Computed values

monoclinic Hf₂Sn₂S₅Se₃ (Pm) was studied in r2SCAN+D3(BJ), where its density equals 5.694 g cm⁻³, its average nearest-neighbor distance equals 2.574 Å, its cell parameter a equals 6.473 Å, its unit-cell parameter b equals 3.684 Å, its unit cell dimension c equals 12.13 Å and its angle β between the conventional lattice vectors a and c equals 91.15 deg.

monoclinic AlIn₂Ga₂P₃As₂ (Cm) was studied in PBE, where its density equals 4.414 g cm⁻³, its average nearest-neighbor distance equals 2.446 Å, its cell parameter a equals 13.56 Å, its unit-cell parameter b equals 4.074 Å, its unit cell dimension c equals 9.988 Å and its angle β between the conventional lattice vectors a and c equals 119.4 deg.

Within PBE, Al3As2P (Cmc21) is found to have a density of 3.199 g cm⁻³, an average nearest-neighbor distance of 2.419 Å, a cell parameter a of 11.98 Å, a unit-cell parameter b of 6.916 Å, a unit cell dimension c of 6.559 Å and a mean interatomic distance between phosphorus and its 4 nearest neighbouring atoms of 2.394 Å.

monoclinic Sr₄Ca₄SnGe₃ (Pm) was studied in PBEsol, where its density equals 3.803 g cm⁻³, its average nearest-neighbor distance equals 3.130 Å, its cell parameter a equals 8.108 Å, its unit-cell parameter b equals 4.975 Å, its unit cell dimension c equals 9.173 Å and its angle β between the conventional lattice vectors a and c equals 90.67 deg.

Within PBEsol, trigonal Y₃Ti₅CdSi₆ (P31m) is found to have a density of 4.257 g cm⁻³, an average nearest-neighbor distance of 2.601 Å, a cell parameter a of 7.139 Å, a unit cell dimension c of 6.955 Å, a mean interatomic distance between titanium and its 7 nearest neighbouring atoms of 2.720 Å and a mean interatomic distance between cadmium and its 7 nearest neighbouring atoms of 2.805 Å.

rhombohedral BiSbSe₃ (R3m) was studied in PBE+D3(BJ), where its density equals 6.935 g cm⁻³, its average nearest-neighbor distance equals 2.865 Å, its cell parameter a equals 4.084 Å, its unit cell dimension c equals 28.23 Å and its mean interatomic distance between selenium and its 3 nearest neighbouring atoms equals 2.885 Å.

triclinic PdPt₇GeSi₇ (P1) was studied in PBEsol, where its density equals 12.04 g cm⁻³, its average nearest-neighbor distance equals 2.428 Å, its cell parameter a equals 5.599 Å, its unit-cell parameter b equals 5.953 Å, its unit cell dimension c equals 7.205 Å and its mean interatomic distance between platinum and its 10 nearest neighbouring atoms equals 2.672 Å.

orthorhombic InAuSn₈ (C222) was studied in PBE, where its density equals 7.610 g cm⁻³, its average nearest-neighbor distance equals 2.937 Å, its cell parameter a equals 6.683 Å, its unit-cell parameter b equals 12.06 Å, its unit cell dimension c equals 6.832 Å and its mean interatomic distance between gold and its 8 nearest neighbouring atoms equals 2.920 Å.

Within PBEsol, triclinic Pd₃PtSe₄S₄ (P-1) is found to have a density of 6.567 g cm⁻³, an average nearest-neighbor distance of 2.293 Å, a cell parameter a of 5.563 Å, a unit-cell parameter b of 5.690 Å, a unit cell dimension c of 7.660 Å and a mean interatomic distance between palladium and its 4 nearest neighbouring atoms of 2.398 Å.

monoclinic Pt₄TeSSe₆ (Pm) was studied in PBE+D3(BJ), where its density equals 9.765 g cm⁻³, its average nearest-neighbor distance equals 2.511 Å, its cell parameter a equals 6.551 Å, its unit-cell parameter b equals 3.786 Å, its unit cell dimension c equals 9.693 Å and its angle β between the conventional lattice vectors a and c equals 90.11 deg.

cubic YSc₆AlN₈ (Fm-3m) was studied in PBE, where its density equals 4.471 g cm⁻³, its average nearest-neighbor distance equals 2.225 Å, its cell parameter a equals 9.043 Å, its mean interatomic distance between aluminum and its 6 nearest neighbouring atoms equals 2.167 Å and its mean interatomic distance between yttrium and its 6 nearest neighbouring atoms equals 2.355 Å.

Within PBE, tetragonal Ta₃MoGe₄Si₄ (I4mm) is found to have a density of 9.409 g cm⁻³, an average nearest-neighbor distance of 2.707 Å, a cell parameter a of 4.709 Å, a unit cell dimension c of 16.58 Å, a mean interatomic distance between tantalum and its 10 nearest neighbouring atoms of 2.738 Å and a mean interatomic distance between molybdenum and its 10 nearest neighbouring atoms of 2.723 Å.

Within PBEsol, Cs2AgInBrCl5 (I4mm) is found to have a density of 4.312 g cm⁻³, an average nearest-neighbor distance of 2.788 Å, a cell parameter a of 7.360 Å, a unit cell dimension c of 10.60 Å, a mean interatomic distance between bromine and its 2 nearest neighbouring atoms of 2.715 Å and a mean interatomic distance between chlorine and its 2 nearest neighbouring atoms of 2.600 Å.

orthorhombic AlGaPAs (Pmc2₁) was studied in PBEsol, where its density equals 3.912 g cm⁻³, its average nearest-neighbor distance equals 2.386 Å, its cell parameter a equals 3.923 Å, its unit-cell parameter b equals 6.790 Å, its unit cell dimension c equals 6.458 Å and its mean interatomic distance between aluminum and its 4 nearest neighbouring atoms equals 2.405 Å.

hexagonal BaSr₃Mn₄O₁₂ (P-6m2) was studied in PBE (remark: not the ground state), where its density equals 5.451 g cm⁻³, its average nearest-neighbor distance equals 2.086 Å, its cell parameter a equals 5.558 Å, its unit cell dimension c equals 9.244 Å, its mean interatomic distance between strontium and its 12 nearest neighbouring atoms equals 2.820 Å and its mean interatomic distance between barium and its 12 nearest neighbouring atoms equals 2.824 Å.

cubic Mg₃CdO₄ (P-43m) was studied in PBEsol, where its density equals 4.012 g cm⁻³, its average nearest-neighbor distance equals 2.012 Å, its cell parameter a equals 4.690 Å, its mean interatomic distance between cadmium and its 4 nearest neighbouring atoms equals 2.167 Å and its mean interatomic distance between magnesium and its 4 nearest neighbouring atoms equals 1.990 Å.

tetragonal Ge₃C (P-4m2) was studied in PBEsol, where its density equals 5.632 g cm⁻³, its average nearest-neighbor distance equals 2.164 Å, its mean interatomic distance between carbon and its 4 nearest neighbouring atoms equals 2.095 Å and its mean interatomic distance between germanium and its 4 nearest neighbouring atoms equals 2.279 Å.

CsTl3Pb4Br12 (Pm) was studied in PBE, where its density equals 5.512 g cm⁻³, its average nearest-neighbor distance equals 3.080 Å, its cell parameter a equals 10.22 Å, its unit-cell parameter b equals 4.557 Å, its unit cell dimension c equals 16.39 Å and its angle β between the conventional lattice vectors a and c equals 90.87 deg.

cubic Mg₄Te₃Se (P-43m) was studied in PBE, where its density equals 3.580 g cm⁻³, its average nearest-neighbor distance equals 2.701 Å, its cell parameter a equals 6.377 Å, its mean interatomic distance between tellurium and its 4 nearest neighbouring atoms equals 2.804 Å and its mean interatomic distance between selenium and its 4 nearest neighbouring atoms equals 2.640 Å.

orthorhombic WHf₃Se₈ (Pmm2) was studied in PBE+D3(BJ), where its density equals 8.169 g cm⁻³, its average nearest-neighbor distance equals 2.628 Å, its cell parameter a equals 3.526 Å, its unit-cell parameter b equals 12.61 Å, its unit cell dimension c equals 6.180 Å and its mean interatomic distance between hafnium and its 6 nearest neighbouring atoms equals 2.669 Å.

Co3Cu (Pm-3m) was studied in PBEsol, where its density equals 9.277 g cm⁻³, its average nearest-neighbor distance equals 2.478 Å, its cell parameter a equals 3.504 Å, its mean interatomic distance between copper and its 12 nearest neighbouring atoms equals 2.478 Å and its mean interatomic distance between cobalt and its 12 nearest neighbouring atoms equals 2.478 Å.

orthorhombic Cs₃Rb₂Ca₂As₃ (Imm2) was studied in PBE, where its density equals 3.695 g cm⁻³, its average nearest-neighbor distance equals 3.467 Å, its cell parameter a equals 5.454 Å, its unit-cell parameter b equals 5.488 Å, its unit cell dimension c equals 26.26 Å and its mean interatomic distance between rubidium and its 11 nearest neighbouring atoms equals 3.825 Å.

Within PBEsol, ZnPb (P4/mmm) (remark: doubtful: the k-mesh, or the interpolation on it, may be too coarse) is found to have a density of 9.957 g cm⁻³, an average nearest-neighbor distance of 3.095 Å, a mean interatomic distance between lead and its 12 nearest neighbouring atoms of 3.238 Å and a mean interatomic distance between zinc and its 12 nearest neighbouring atoms of 3.238 Å.

orthorhombic Mg₄S₃Te (Amm2) was studied in PBE, where its density equals 2.603 g cm⁻³, its average nearest-neighbor distance equals 2.509 Å, its cell parameter a equals 4.170 Å, its unit-cell parameter b equals 8.361 Å, its unit cell dimension c equals 11.75 Å and its mean interatomic distance between magnesium and its 4 nearest neighbouring atoms equals 2.557 Å.